HSE06+D3(BJ) run on orthorhombic SnMgO2 [No. 74], chemically ordered, Imm2 (remark: doubtful: it includes the strain energy of another functional's geometry) finished: energy relative to the Imma order = 0.006 meV/atom
r²SCAN run on TiMoN [P21/c] (remark: doubtful: it includes the strain energy of another functional's geometry) finished: energy relative to the Imma order = -2.200 meV/atom